{"formula": "Sn2GeSeTe2", "sg": "P3m1", "xc": "DFT (PBE)", "K0 [GPa]": 31}
{"formula": "PtNiSi", "sg": "F-43m", "xc": "DFT (PBE)", "K0 [GPa]": 187}